Simulation summary

Task: estimate the DD-r2SCAN result for B substituting for Hf (B_Hf) in monoclinic HfO2 (P2_1/c, monoclinic) (total magnetic moment 2 μB for q = +1 and 1 μB for q = 0) (remark: it has rearranged away from the named sites; the same atoms are lower as another defect; such values missed their lab check).
Answer: vertical emission energy if radiative (electron capture at charge +1) 4.22 eV